formula	symmetry	system	method	remark	ΔE_sub [eV]
zinc-blende ZnS	-	S-site As, on 1 of 16 sublattice sites	DFT (PBE)	doubtful: it includes the strain energy of another functional's geometry	2.55
Tl6Sb5Bi	P-4m2	Ti substituting for Tl (site 2 of 3), 1 in 12	DFT (PBE)	-	0.11
Cu7InO4	C2/m, No. 12	O-site N (4-fold site), on 1 of 12 sublattice sites	r2SCAN meta-GGA	-	2.45
Ga4CuRu	Pmmm, No. 47	Ru-site Mo, on 1 of 4 sublattice sites	DFT-LDA	-	1.34
Ge2SbGaTe5	P3m1, No. 156	Ga-site Cd, on 1 of 4 sublattice sites	PET-OMat-S (machine-learned potential)	doubtful: it includes the strain energy of another functional's geometry	-0.08
TaTiSi2	Immm, No. 71	Si-site Sb, biaxially strained by +1% in the ordered crystal's own (010) plane, 1 out of 16	MACE-MPA-0 (machine-learned potential)	-	0.92
AlGaNAs	P3m1, No. 156	Al-site Cd, biaxially strained by -1% in the ordered crystal's own (0001) plane, 1 out of 9	DFT-LDA	doubtful	2.21
TiHfGe2Si2	F222, No. 22	Ti-site Zr, on 1 of 6 sublattice sites	MACE-MPA-0 (machine-learned potential)	-	-0.25
ZnNaSb	P4/nmm, No. 129	Zn-site Ga, on 1 of 8 sublattice sites	PET-OMat-S (machine-learned potential)	-	0.16
Ti3ZrSi8	Amm2, No. 38	Si-site Ga (next to 4 Si and 4 Ti), on 1 of 24 sublattice sites	DFT (PBEsol)	-	0.09
CdHgTe2	P-4m2	Sb substituting for Te, 1 in 16	DFT (PBEsol)	-	1.07
TiGeSi	F222, No. 22	Ge-site Al, on 1 of 12 sublattice sites	MACE-MPA-0 (machine-learned potential)	-	0.03
PtAsCu6	Fm-3m	Hg substituting for Pt, 1 in 4	PET-OMat-S (machine-learned potential)	-	1.40
Zn5MgO6	P3m1, No. 156	O-site N (site 2 of 6), on 1 of 18 sublattice sites	SevenNet-l3i5 (machine-learned potential)	-	4.16
MoWSe2Te2	P3m1, No. 156	Se-site Bi (site 1 of 4), on 1 of 16 sublattice sites	RPBE	doubtful: it includes the strain energy of another functional's geometry	2.18
ZrTiS3Se	P3m1	P substituting for Se, 1 in 4	r2SCAN+D3(BJ)	doubtful	2.03